First-principles data

## NH2 adsorbed on Ir(111) already carrying 2.9 PF3 adsorbates per square nanometre, 1.03 nm² cell
rev-vdW-DF2 results
closest N(ads)–Ir(surf) contact: 2.09 Å
d_N–H of the adsorbed species: 1.02 Å